First-principles data

Vac$_{\mathrm{Te}}$ (q = 0) in SnCu$_{2}$Tl$_{2}$Te$_{4}$ (Fmm2) (Te-rich regime) was studied in HSE, where its defect formation energy equals 0.90 eV.